First-principles data

InTaF6 (space group R-3m) by rSCAN → calculated lowest direct band-gap energy E_dir 4.112 eV
Sc4N2SbTe (space group P-6m2) by vdW-DF2 → formation energy from the elements -1.25 eV atom⁻¹